Computed values

Q: What does DFT-PBEsol give for trigonal Hg3AuSrCs [P3m1, No. 156]?
A: The E_form is -0.42 eV/atom.

Q: What does DFT-PBE give for L12 PtMn3 [Pm-3m, No. 221]?
A: The E_form is -0.20 eV/atom.

Task: estimate the DFT-r2SCAN result for trigonal Bi2TlLi3 [P-3m1, No. 164].
Answer: E_form -0.36 eV/atom

Task: estimate the DFT-r2SCAN result for YCuSe2 [P3m1].
Answer: E_form -1.42 eV/atom